We ran RPBE ΔSCF on r2SCAN+rVV10 geometries on a surface W atom (bonded to H and 10 W, and to 2 C of the adsorbate; 0.1 Å above the adsorbate-free surface's top heavy atom) beside intact adsorbed butanal on adsorbate-free W (110) facet (areal coverage of 0.88 per square nanometer) (remark: its lab check passed, but had no case like this) and found that its binding energy of the W 4f7/2 photoemission line (zero at the Fermi level, calibrated using one measured line) is 31.38 eV and its binding energy offset of the tungsten 4f7/2 photoemission peak from the substrate's own peak is -0.01 eV.